Computed values

chlorine-passivated germanium (001) surface with 2×1 periodicity, reaction GeH4(g) + Cl* → H* + GeH3Cl(g) (exchange with a surface group; the two bonds swap partners) at a surface Sn atom next to Ge, cell cross-section 2.56 nm² parallel to the surface
functional: r2SCAN+rVV10
TS distance between the H and Sn atoms that become bonded: 1.83 Å
TS distance between the Ge and Cl atoms that become bonded: 2.59 Å
TS bond length of the H–Ge bond that is cleaved: 1.85 Å
TS bond length of the Sn–Cl bond that is cleaved: 2.65 Å
lower bound on the imaginary frequency of the transition state: 325 cm⁻¹